Simulation summary

Calculations on the reaction Zr-O + H2 → Zr-H + H-O of one molecule with one Zr-O bond in ZrO$_{2}$ (amorphous) (minimum from a search over such bonds) with PBE0-D3(BJ) on r2SCAN+rVV10 geometries (remark: the same calculation in r2SCAN+rVV10 missed its lab check on reaction energies; a learned potential made the glass; the search is unsure in glasses with a metal; the attacked bond doesn't fully break; includes a lasting rearrangement of the glass) yield a Δ$_{r}$E relative to the infinitely separated molecule and glass, negative if exoergic of 0.18 eV. Calculations on the surface step Mo(CO)₆* + O* → Mo(CO)₅* + CO₂* on the (321) face of molybdenum with RPBE//rev-vdW-DF2 (remark: this method puts whole depositions too far uphill) yield a reaction energy relative to isolated adsorbed species, without coadsorbate interactions of 0.33 eV. Calculations on AlHI$_{2}$(a) → AlHI(a) + I(a) on Al$_{3}$Sc(111)-Al/Sc with rev-vdW-DF2 (remark: this method puts whole depositions too far uphill) yield a reaction energy relative to isolated adsorbed species, without coadsorbate interactions of -0.20 eV. Calculations on Al(C$_{2}$H$_{5}$)Br(a) → AlBr(a) + C$_{2}$H$_{5}$(a) at the Al-terminated Al$_{3}$Ta(110) surface with optB88-vdW//rev-vdW-DF2 (remark: this method puts whole depositions too far uphill; the surface itself rearranges) yield a reaction energy relative to isolated adsorbed species, without coadsorbate interactions of 0.57 eV. With rev-vdW-DF2, we obtain for the dissociation of adsorbed CCH$_{2}$OH into adsorbed CCHOH and H on Ir(111) (remark: not checked against measurements) a reaction energy relative to isolated adsorbed species, without coadsorbate interactions of -0.25 eV. Calculations on the reaction SiH3F* → SiH2F* + H* on Mo/Si-terminated tetragonal MoSi2(110) with r2SCAN+rVV10//rev-vdW-DF2 (remark: not checked against measurements) yield a reaction energy relative to isolated adsorbed species, without coadsorbate interactions of 0.08 eV. With RPBE//rev-vdW-DF2, we obtain for the dissociation of adsorbed CHNH$_{2}$ into adsorbed CHNH and H on Ru(10$\bar{1}$5) (remark: not checked against measurements) a reaction energy relative to isolated adsorbed species, without coadsorbate interactions of -0.40 eV. Calculations on the etch step *HfF4 + *O + HF(g) + H2O(g) → *HfF4-F + *O-H + H2O(g) (HF splitting its H-F bond over HfF4 and O, with H2O as the proton's relay) on a-HfO$_{2}$ surface, F surface density 6.7 nm⁻² (bonded neighbors of one Hf in the initial state: O (1.96, 2.03, 2.03 Å), F (2.16, 2.18, 2.25, 2.43 Å), lateral cell area 1.19 nm²) with r2SCAN+rVV10 (remark: not checked against measurements; one patch of a glass that a learned potential made; one site of one small amorphous model; other bonds change too; the product isn't quite the equation's; the surface is metastable, as it has a lower form) yield a net reaction energy including product desorption, relative to the separated reactants of -1.46 eV, an E(adsorbed products) − E(separated reactants) of -2.10 eV and an energy to desorb the gaseous product of 0.64 eV. Calculations on the reaction CF2O* → CFO* + F* on W(110) with rev-vdW-DF2 (remark: not checked against measurements) yield a reaction energy relative to isolated adsorbed species, without coadsorbate interactions of -1.92 eV. With RPBE//rev-vdW-DF2, we obtain for the dissociation of adsorbed CH$_{3}$C(C)CH$_{2}$ into adsorbed CH$_{3}$C(C)CH and H on Rh(111) (remark: not checked against measurements) a reaction energy relative to isolated adsorbed species, without coadsorbate interactions of 0.07 eV. With rev-vdW-DF2, we obtain for the reaction TiCpCl3* + Al(CH3)3* → Al(CH3)3Cl* + TiCpCl2* on Al-terminated Al3Ti(110) (remark: this method puts whole depositions too far uphill) a reaction energy relative to isolated adsorbed species, without coadsorbate interactions of -0.61 eV. With rev-vdW-DF2, we obtain for the decomposition step of surface-bound cyclic C(CHCH$_{2}$)CHCHCHCH to cyclic C(CHCH)CHCHCHCH plus adsorbed H on Co(0001) (remark: not checked against measurements) a reaction energy relative to isolated adsorbed species, without coadsorbate interactions of -0.02 eV. With r2SCAN+rVV10, we obtain for the reaction O-Zr(C5H5)(NMe2)2* → O-Zr(C5H5)(NMeCH2)* + HNMe2 (hydrogen transfer between ligands; following O-H* + ZrCp(NMe2)3 → O-Zr(C5H5)(NMe2)2* + HNMe2; the grafted Zr is bonded to one O of the surface) on OH-terminated α-cristobalite SiO$_{2}$(101), 4.9 single SiOH/nm² (surface cell area 1.63 nm²) (remark: not checked against measurements) a pre-desorption reaction energy (to adsorbed products) of 0.65 eV. With RPBE//rev-vdW-DF2, we obtain for the reaction SiClN(CH$_{3}$)$_{2}$* → N(CH$_{3}$)$_{2}$* + SiCl* on Si-terminated MnP-type RhSi(011) (axes b < a < c) (remark: not checked against measurements) a reaction energy relative to isolated adsorbed species, without coadsorbate interactions of 0.19 eV. Calculations on CH$_{2}$CCH(ads) → CHCCH(ads) + H(ads) on Si-terminated CoSi$_{2}$(111) with optB88-vdW//rev-vdW-DF2 (remark: not checked against measurements) yield a reaction energy relative to isolated adsorbed species, without coadsorbate interactions of 0.50 eV. With optB88-vdW//rev-vdW-DF2, we obtain for Ni(PF$_{3}$)$_{3}$(a) → Ni(PF$_{3}$)$_{2}$(a) + PF$_{3}$(a), NiAl(110), Al/Ni termination (remark: this method puts whole depositions too far uphill) a reaction energy relative to isolated adsorbed species, without coadsorbate interactions of -0.29 eV. Calculations on the reaction Ta(NH2)I3* → Ta(NH2)I2* + I* on N-terminated ε-TaN(10-11) with r2SCAN+rVV10//rev-vdW-DF2 (remark: this method puts whole depositions too far uphill) yield a reaction energy relative to isolated adsorbed species, without coadsorbate interactions of -0.53 eV. With optB88-vdW//rev-vdW-DF2, we obtain for SiHCl$_{2}$(ads) → SiHCl(ads) + Cl(ads) on Si-terminated TaSi$_{2}$(10$\bar{1}$2) (remark: not checked against measurements) a reaction energy relative to isolated adsorbed species, without coadsorbate interactions of -0.40 eV. With optB88-vdW//r2SCAN+rVV10, we obtain for the reaction BuSH → SBu* + H* (by S-H scission; BuSH = butanethiol) on hydroxylated wurtzite ZnO(0001), with 5.6 bridging OH per nm² (1.08 nm² cell) (remark: not checked against measurements; other bonds change too; the polar slab has an unscreened field) a reaction energy from the separated reactants to the adsorbed products of -1.94 eV. With RPBE//r2SCAN+rVV10, we obtain for the etch step (*Ge)2GeCl2 + H(g) → (*Ge)GeHCl2 + *Ge• (H• breaking the Ge-Ge back bond; once the site has reacted with 1 Cl2) on Si$_{0.5}$Ge$_{0.5}$(100)-(2×1) surface, each dimer atom capped by one Cl (at a site where one Ge atom starts bonded to Cl at 2.14, Cl at 2.25, Ge at 2.43, Ge at 2.53 Å, 1.22 nm² cell) (remark: not checked against measurements; includes the strain of a crowded layer; one random arrangement of the alloy) a reaction energy relative to the separated reactants of -2.14 eV. With RPBE//rev-vdW-DF2, we obtain for the reaction Ti(N(CH3)2)2N* + H* → Ti(N(CH3)2)N* + HN(CH3)2* on N/Ti-terminated TiN(100) (remark: this method puts whole depositions too far uphill) a reaction energy relative to isolated adsorbed species, without coadsorbate interactions of 0.79 eV. With r2SCAN+rVV10//rev-vdW-DF2, we obtain for CH$_{3}$CCHCCH$_{2}$(a) → CH$_{3}$CCH(a) + CH$_{2}$C(a), RhAl(110), Al/Rh termination (remark: not checked against measurements) a reaction energy relative to isolated adsorbed species, without coadsorbate interactions of 0.19 eV. With r2SCAN+rVV10//rev-vdW-DF2, we obtain for the surface reaction Si(CH$_{3}$)(CHCH$_{2}$)_ads → SiCHCH$_{2}$_ads + CH$_{3}$_ads at the Al-terminated (001) surface of θ-CuAl$_{2}$ (remark: not checked against measurements) a reaction energy relative to isolated adsorbed species, without coadsorbate interactions of 0.53 eV. Calculations on the reaction [C4H9S]* + TiCl4 → Cl* + [C4H9S]TiCl3 at a full inhibitor layer of butanethiol (bound by BuSH + OH* → C4H9S* + H2O; 2.7 per nm²), less one molecule per cell, on a-TiO$_{2}$ slab with 4.1 surface OH per nm² (1.46 nm² surface unit cell) with r2SCAN+rVV10 (remark: not checked against measurements; one patch of a glass that a learned potential made) yield an energy of the separated products relative to the separated reactants of 0.24 eV.